Calculated properties

Within r2SCAN+rVV10, Tl9SbTe3S3 in P1 is found to have an atomic volume of 30.6 Å3/atom.
KCu2S2 in P-3m1 was studied in r2SCAN+rVV10, where its mass per unit volume equals 4.06 g/cm^3, its energy above the lowest-energy combination of other phases equals 36 meV/atom, its cohesive energy equals 3.74 eV per atom and its electronic density of states at the Fermi level N(E_F) equals 0.69 per eV per atom.
MgRaCl4 in I4_1/a was studied in r2SCAN+rVV10, where its E_form equals -2.56 eV per atom.
AlPdHf4 in I422 was studied in r2SCAN+rVV10, where its mass per unit volume equals 11.97 g/cm^3, its energy above the lowest-energy combination of other phases equals 71 meV/atom, its cohesive energy equals 6.18 eV per atom and its electronic density of states at the Fermi level N(E_F) equals 0.93 per eV per atom.
SnCu2Cs2S4 in Fddd was studied in r2SCAN, where its calculated lowest direct bandgap equals 2.01 eV.
Within r2SCAN, InY2 in P6_3/mmc is found to have a mass per unit volume of 5.70 g/cm^3, an energy above the lowest-energy combination of other phases of -2 meV/atom, a cohesive energy of 4.04 eV per atom and an electronic density of states at the Fermi level N(E_F) of 0.82 per eV per atom.
Within r2SCAN, ScIrSi in Pnma is found to have a spectral width of the hyperbolic region of 0.00 eV, a CIELAB lightness of 73, a lowest plasma energy ħω_p over all polarisations of 1.50 eV and a plasmonic FOM (−Re ε/Im ε) at 633 nm of 0.00.
Tl9Tb in P4/mmm was studied in r2SCAN, where its mass per unit volume equals 11.36 g/cm^3, its energy above the lowest-energy combination of other phases equals 65 meV/atom and its electronic density of states at the Fermi level N(E_F) equals 0.48 per eV per atom.